We ran r2SCAN+rVV10 on BiIrO3 in Cmcm, orthorhombic and found that its volume per atom is 12.2 A^3/atom. We ran r2SCAN+rVV10 on Bi2ZnFeTe5 in P-1 and found that its ΔE_f is -0.26 eV/atom. When Mo5N6 in P63/mcm (no spin) is calculated with r2SCAN, the volume per atom is 10.4 A^3/atom. We ran r2SCAN on LaTa2NbN6 in P21/c and found that its ΔE_f is -1.35 eV/atom. We ran r2SCAN+rVV10 on ordered GeSe0.5S0.5 in Pm, monoclinic and found that its magnetic moment per atom is 0.00 μB per atom. We ran r2SCAN on cotunnite HfO2(101) and found that its γ_surf is 1.42 J/m2. We ran r2SCAN, by a search for non-collinear orders on Mn3Ru3Sn2 in P-6m2, hexagonal and found that its total magnetization from a noncollinear calculation is 2.08 μB per formula unit. When Zr3NbFe8 in P-4m2, tetragonal (double counting: fixed, bands: r2scan, kelvin: 600) is calculated with r2SCAN+DMFT at 600 K with a fixed double counting, the relative DMFT spectral weight of the magnetic ions at the poorer gap edge (taken as 0 for no gap or a gap set by a wide band) is 0.00 %. We ran r2SCAN+DMFT at 600 K on K5Ba4Ru2Nb8O30 in P4/m, tetragonal (double counting: following, bands: r2scan, kelvin: 600) and found that its relative DMFT spectral weight of the magnetic ions at the poorer gap edge (taken as 0 for no gap or a gap set by a wide band) is 0.00 %. When RhIn2 in Fm-3m, cubic is calculated with r2SCAN, the volume per atom is 21.1 A^3/atom. We ran r2SCAN on Cu4Nb3WO12 in R-3, rhombohedral and found that its volume per atom is 10.9 A^3/atom. When Ir2AsO5 in Immm is calculated with r2SCAN+rVV10, the ΔE_f is -0.74 eV/atom. We ran r2SCAN+rVV10 on Cs8MoAs14O4 in C2 and found that its magnetic moment per atom is 0.00 μB per atom. When Cu2NiWS6 in P63/mmc, hexagonal is calculated with r2SCAN+rVV10, the volume per atom is 16.5 A^3/atom. When Cs5GeO3(NH)(NH2) in Pc, monoclinic is calculated with r2SCAN, the ΔE_f is -1.01 eV/atom. When LiMgHfNbO6 in R3, rhombohedral is calculated with r2SCAN, the shear elastic modulus is 88 GPa and the tensile modulus is 220 GPa. When Ni3TlBiS2 in R-3m, rhombohedral is calculated with r2SCAN (remark: the magnetic order is undecided), the magnetic moment per atom is 0.04 μB per atom. When La3Au5Si2 in P21/m, monoclinic is calculated with r2SCAN, the ΔE_f is -0.83 eV/atom. When CaAuInO4 in C2/c, monoclinic is calculated with r2SCAN, the calculated band-gap energy is 2.29 eV. When CoF2 in Pa-3, cubic is calculated with r2SCAN+U, the shear elastic modulus is 51 GPa and the tensile modulus is 135 GPa. Experiment gives CoF2 (rutile, P42/mnm) a shear modulus of 39.22 GPa (298 K, Hill average from single-crystal elastic constants, resonance). We ran r2SCAN on NiOs2O6 in P42/mnm, tetragonal and found that its mass density is 9.45 g/cc, its energy relative to competing phases is -36 meV atom⁻¹ and its energy of cohesion is 5.38 eV/atom. We ran r2SCAN on CaCo2AlSi2 in Cmmm, orthorhombic and found that its maximum local moment m_max is 0.84 Bohr magnetons, its J_s is 0.00 T, its absolute DOS spin polarization at E_F is 0.00 % and its magnetic energy difference ΔE = E_other − E_FM (lowest-energy other order) is -15 meV per magnetic atom. When Ag2HfO3 in Cm is calculated with r2SCAN, the magnetic moment per atom is 0.00 μB per atom. When ScNi4Si3 in Cmcm, orthorhombic is calculated with r2SCAN, the volume per atom is 12.5 A^3/atom.